Calculated properties

Within r2SCAN meta-GGA, CaGeIrO6 (P-31c) is found to have an average net Bader charge per Ca atom of 1.68 e, an average net Bader charge per Ge atom of 2.52 e, an average net Bader charge per Ir atom of 2.28 e and an average net Bader charge per O atom of -1.08 e.
Within r2SCAN meta-GGA, CoNi2Ga4 (I4/mmm) is found to have an average net Bader charge per Co atom of -0.30 e, an average net Bader charge per Ni atom of -0.40 e and an average net Bader charge per Ga atom of 0.27 e.
Within r²SCAN+U+rVV10, NiHfCl6 (P-31c) is found to have an average net Bader charge per Ni atom of 1.18 e, an average net Bader charge per Hf atom of 2.50 e and an average net Bader charge per Cl atom of -0.61 e.
Within r2SCAN meta-GGA, Sc5Ag4Si6 (Immm) is found to have an average net Bader charge per Sc atom of 1.54 e, an average net Bader charge per Ag atom of -0.63 e and an average net Bader charge per Si atom of -0.87 e.